Calculated properties

r²SCAN with HSE06 band edges predicts that the barium vacancy (V(Ba)) in PdDy2BaO5 [P4/mbm] (growth conditions giving the lowest defect formation energy) (remark: further charges may be stable) has a formation energy with Fermi level in mid gap of 0.68 eV.

hybrid DFT (HSE06) predicts that the (210) facet of RhBiS [P2_13] (Rh-terminated, with Bi2S2 beneath, from the bulk band edges) has an electron affinity of 4.08 eV.

r²SCAN+rVV10 gives the (011) facet of Y2Se2S [Immm] (Se-terminated, with Y beneath) a tensile surface stress averaged over directions of 0.2 N/m.

r²SCAN+U gives the (100) facet of VIn2O5 [Pna2_1] (terminated by 2 O, with InV beneath, from the bulk band edges) an electron affinity of 4.15 eV.

hybrid DFT (HSE06) predicts that the (010) surface of La2ZnIrO6 [P21/c] (ending in half a plane of O over half a plane of O, La, O, ZnIr, O, La, 2 O, 2 O and La, from the bulk band edges) has an ionization potential of 4.95 eV.

r²SCAN with HSE06 band edges predicts that lithium on the zinc site (Li(Zn)) in InZnPS [R3m] has a transition level above valence band (0/-1) of 0.05 eV and a transition level below conduction band (0/-1) of 1.64 eV.

DFT (r2SCAN) gives TaTi5C4 [C2/m] a nearest neighbours (Ti–C) of 2.10 Å and a nearest neighbours (Ta–C) of 2.20 Å.

DFT (r2SCAN) predicts that the (111) facet of Ir3Si7 [Im-3m] (terminated by half a plane of Si, with Ir3Si3 beneath) has an outer atoms move out from slab middle (Si) of -0.17 Å.

DFT (r2SCAN) predicts that the (100) facet of MnRb3H5 [I4/mcm] (Rb-terminated, with 2 H beneath) has a moment within spheres of topmost atoms (Mn) of 3.39 μB.

hybrid DFT (HSE06) gives antisite copper on the lanthanum sublattice (Cu(La)) in CuLa3SiSe7 [P6_3] (remark: further charges may be stable) a transition level above valence band (0/-1) of 0.21 eV, a transition level below conduction band (0/-1) of 2.07 eV, a transition level above valence band (-1/-2) of 0.77 eV and a transition level below conduction band (-1/-2) of 1.51 eV.

r²SCAN+rVV10 gives the (010) facet of Tl2Cd3Sb3 [C2/m] (Tl2Cd3Sb3-terminated, with Tl2Cd3Sb3 beneath, from the bulk band edges) an ionization potential of 4.49 eV.

r²SCAN+rVV10 predicts that the (010) facet of AlLaBa2Se5 [Cmc2_1] (LaSe-terminated, with Se beneath) has a surface energy of 0.59 J/m2.

DFT (r2SCAN) gives a neutral Ca vacancy in CaGeN2 [I-42d] (Ca-rich) a unrelaxed formation energy of 7.26 eV.

DFT (r2SCAN) predicts that the (100) surface of NdNi4Cd [F-43m] (ending in half a plane of Cd over 2 Ni) has an outer atoms move out from slab middle (Cd) of -0.11 Å.

r²SCAN+rVV10 with HSE06 band edges gives interstitial molybdenum (Mo(i)) in 2H-molybdenum diselenide [P6_3/mmc] (remark: further charges may be stable; The perfect crystal gains by a distortion that a defect or a carrier set off in another calculation, so it is probably unstable at 0 K, and these numbers are for the undistorted form) a zero phonon line (hole capture at charge +1) of 0.76 eV, a relaxation energy (hole capture at charge +1) of 0.04 eV, an emission peak if radiative (hole capture at charge +1) of 0.73 eV and an emission width at 300 K (hole capture at charge +1) of 0.10 eV.

hybrid DFT (HSE06) predicts that the nitrogen–vacancy complex (N(C)–V(C)) in β-silicon carbide (remark: shallow levels aren't counted) has a highest stable charge of 3 e and a lowest stable charge of -1 e.